DFT results

a-SiO2 with a surface OH coverage of 4.1 per nm², reaction O-H* + MoO2Br2 → O-MoOBr2(OH)*, at a gas pressure of 10 Pa, in a 1.45 nm² simulation cell
functional: transition-state theory on optB88-vdW//r2SCAN+rVV10
remark: r2SCAN+rVV10 missed its lab check on sticking probabilities; one patch of a glass that a learned potential made; the slab has a lower form; with estimated vibrations
base-10 logarithm of the unimolecular rate constant from the adsorbed state in s⁻¹ at 250 °C: 6.3